compound	space group	case	functional	calculated direct band gap [eV]
C18H16Cl2N4Pd	#2	under 1 GPa	rVV10	2.321
InAlWO6	P-31c	+1.2% biaxial strain in the (11-20) plane	r2SCAN meta-GGA	3.208
SiSe2	#14	-	HSE06+D3	3.451
Lu2S3	#62	lattice fixed to that of Bi2S3	r2SCAN+D3(BJ)	2.177